First-principles data

C3GeSi4 (space group P-43m), +3% biaxial strain in the (001) plane by r2SCAN (remark: doubtful) => D(E) averaged from about 0.2 eV below to about 0.2 eV above E_F 0.095 states/eV per atom
CoFe2Mn (space group Pmmm) by SCAN => D(E) averaged from about 0.2 eV below to about 0.2 eV above E_F 0.937 states/eV per atom, mean Fermi speed 2.928 10⁵ m/s, near-E_F spin polarization 13.79 %, maximum spin magnetic moment on a single atom 2.770 μ_B
TiV2 (space group Fd-3m), +1.5% uniaxial strain along [111] by r2SCAN => D(E) averaged from about 0.2 eV below to about 0.2 eV above E_F 2.640 states/eV per atom, strain-induced change in total energy -0.772 meV/atom, uniaxial stress (+ tensile, − compressive) -0.870 GPa
NbS4W (space group P-6m2) by LDA (VWN) => D(E) averaged from about 0.2 eV below to about 0.2 eV above E_F 0.424 states/eV per atom
Ge2RuSi2Zr (space group C2), -1% uniaxial strain along [010] by PBE (remark: doubtful: the average over energy may be far from the value at the Fermi level itself, and can even change the other way) => D(E) averaged from about 0.2 eV below to about 0.2 eV above E_F 0.289 states/eV per atom
Pb2Si (space group Imm2), +1.5% uniaxial strain along [100] by r2SCAN => D(E) averaged from about 0.2 eV below to about 0.2 eV above E_F 0.173 states/eV per atom, strain-induced change in total energy 1.014 meV/atom, uniaxial stress (+ tensile, − compressive) 0.687 GPa
NiAs-type NiTe (space group P63/mmc), -1.5% biaxial strain in the (0001) plane, other dimensions held by PBEsol => D(E) averaged from about 0.2 eV below to about 0.2 eV above E_F 0.575 states/eV per atom, strain-induced change in total energy 7.443 meV/atom, avg. in-plane stress (+ = tension) -4.580 GPa
GeSiTi (space group Fdd2), +1.5% uniaxial strain along [010], other dimensions held by PBEsol => D(E) averaged from about 0.2 eV below to about 0.2 eV above E_F 0.378 states/eV per atom, strain-induced change in total energy 3.963 meV/atom, uniaxial stress (+ tensile, − compressive) 5.502 GPa
C2NbSi (space group R3m) by AM05 => D(E) averaged from about 0.2 eV below to about 0.2 eV above E_F 0.458 states/eV per atom, mean Fermi speed 3.407 10⁵ m/s
NbO6Sr2Ti (space group P4/mmm), +1.6% biaxial strain in the (100) plane by PBE => D(E) averaged from about 0.2 eV below to about 0.2 eV above E_F 0.212 states/eV per atom, strain-induced change in total energy 7.220 meV/atom, avg. in-plane stress (+ = tension) 5.379 GPa
S7SeSn2Ti2, freestanding sheet, +1.6% uniaxial strain along a shortest lattice vector by LDA => D(E) averaged from about 0.2 eV below to about 0.2 eV above E_F 0.155 states/eV per atom, uniaxial stress (tension positive) 1.001 N/m
Ag3In4 (space group I4/mmm), +3% biaxial strain in the (001) plane by PBEsol => D(E) averaged from about 0.2 eV below to about 0.2 eV above E_F 0.350 states/eV per atom